Calculated properties

r2SCAN+rVV10 run on barium-doped ZrO2 in the polar Pca2_1 phase, Ba on 6.25% of cation sites with compensating V_O on 3.12% of O sites, (001) film, biaxial strain ε = +2%, one Zr30Ba2O62 quasirandom cell, lowest-lying unconstrained +P to −P path found, 32 f.u. finished: transition-state volume per cation = 35.40 Å³, calculated electronic band gap (at the transition state) = 4.09 eV